Task: estimate the ωB97M-V//r2SCAN+rVV10 with a CCSD(T) cluster correction result for the reaction O-H* + SiMe3Cl + H2O → O-SiMe3* + HCl + H2O (first ligand exchange) on α-cristobalite SiO2(101) with 4.9 single silanols per nm² (1.63 nm² cell) (remark: r2SCAN+rVV10 missed its lab check on barriers).
Answer: activation energy with respect to the adsorbed reactant 1.29 eV, E_TS relative to separated reactants 0.04 eV and reverse activation barrier with an intermediate as starting state 1.08 eV

Task: estimate the HSE06-D3(BJ)//r2SCAN+rVV10 result for the etch step (*Si)SiF3 → *SiF + SiF2(g) (SiF2 leaving; once the site has reacted with 2 F2) on Si(100)-(2×1):F with one F on each dimer atom (1.18 nm² supercell) (remark: r2SCAN+rVV10 missed its lab check on barriers).
Answer: energy barrier 2.21 eV, reverse activation energy from the adsorbed products 0.17 eV and overall barrier including desorption (largest rise from any state to a later one) 2.40 eV

Task: estimate the r2SCAN+rVV10 result for the reaction N-H* + SiMe3(NEt2) → N-SiMe3* + HNEt2 (first ligand exchange) on β-Si3N4(0001) with 6.0 NH2 and 6.0 NH per nm² (1.50 nm² cell) (remark: this method missed its lab check on barriers; a higher saddle may lie on the way).
Answer: activation energy with respect to the adsorbed reactant 1.80 eV and E_TS relative to separated reactants 1.17 eV

Q: What does rev-vdW-DF2//r2SCAN+rVV10 give for the etch step (*Ge)2(*SiCl)GeCl + HCl(g) → (*Ge)2GeCl2 + *SiHCl (HCl breaking the Ge-Si dimer bond) on Si0.5Ge0.5(100)-(2×1), with one Cl on each dimer atom (at the Ge that starts bonded to Cl at 2.16, Ge at 2.44, Ge at 2.45 and Si at 2.47 Å, whose 2.47 Å bond breaks, 1.22 nm² cell) (remark: r2SCAN+rVV10 missed its lab check on barriers; one random arrangement of the alloy)?
A: The reaction barrier measured from the adsorbed initial state is 1.49 eV, the TS energy relative to isolated reactants is 1.33 eV, the E_a (reverse) is 1.21 eV and the effective barrier (largest energy rise from an earlier to a later state along the pathway) is 1.49 eV.